compound  symmetry  method  remark  ΔH$_{mix}$ relative to AgAlGeSe$_{4}$ (I-4) and AgAlGeS$_{4}$ (I-4) [meV per atom]
AgAlGeSe$_{2}$S$_{2}$  No. 5  HSE06  -  3.625
AgAlGeSeS$_{3}$  No. 1  r²SCAN+D3(BJ)  doubtful: it includes the strain energy of another functional's geometry  2.908
AgAlGeSe$_{3}$S  No. 1  r²SCAN+D3(BJ)  doubtful: it includes the strain energy of another functional's geometry  2.946